First-principles data

crystal; case; theory; remark; result
the gas-phase dissociative electron attachment e⁻ + RuO(OH) → Ru(OH) + O⁻; -; B2GP-PLYP-D3(BJ)//ωB97X-D3(BJ); "not checked against measurements; a ground state's spin is unsure"; thermodynamic threshold (T = 0 K) 4.16 eV
hydroxylated monoclinic HfO2(-111), with 2.3 terminal OH and 2.3 bridging OH per nm²; "surface O atom (bonded to 2 Hf, and to Hf of the adsorbate; 0.6 Å below the adsorbate-free surface's top heavy atom) beside the adsorbed product of the step O-H* + (O)2Hf(NMe2)2* → (O)3Hf(NMe2)* + HNMe2 (earlier: Hf(NMe2)4 binds at O-H and loses NMe2 as HNMe2, then the grafted group loses NMe2 as HNMe2 to another O-H), coverage 0.76 per nm²"; HSE06 ΔSCF on r²SCAN+rVV10 geometries; "its lab check passed, but had no case like this; the product may have lower forms"; "oxygen 1s ionisation energy referred to the adsorbate-free surface's vacuum level after calibration against a single measured line 535.19 eV; ΔE_B(O 1s) relative to the substrate line -0.01 eV"